Computed values

HfZr2Ni4Sb4 (P-42m) by r²SCAN => elastic shear modulus 68 GPa, E-modulus 170 GPa
AgIn3As2Te2 (P-4m2) by r²SCAN => elastic shear modulus 19 GPa, E-modulus 51 GPa
Mg4Sb2O9 (P-3c1) by r²SCAN => elastic shear modulus 91 GPa, E-modulus 230 GPa
InNi5La (P63/mmc) by r²SCAN => elastic shear modulus 49 GPa, E-modulus 130 GPa
Ta2Sm2O7Cl2 (C2/m) by r²SCAN => elastic shear modulus 64 GPa, E-modulus 166 GPa
AlMnZr (Amm2) by r²SCAN => elastic shear modulus 83 GPa, E-modulus 194 GPa
ZnRh3Mg4 (I4/mmm) by r²SCAN => elastic shear modulus 56 GPa, E-modulus 144 GPa
(NH3OH)2C4O4N10·H2O (P21) by r2SCAN+rVV10 => elastic shear modulus 10 GPa, E-modulus 27 GPa
La2Ba2O5 (Pnma) by r²SCAN => elastic shear modulus 26 GPa, E-modulus 69 GPa
He2Ba2CuScO4 (P4/mmm) by r²SCAN => elastic shear modulus 34 GPa, E-modulus 91 GPa
Al4ZnS7 (Pmn21) by r2SCAN+rVV10 => elastic shear modulus 19 GPa, E-modulus 47 GPa
GaInCu2Te4 (I-4) by r²SCAN => elastic shear modulus 25 GPa, E-modulus 64 GPa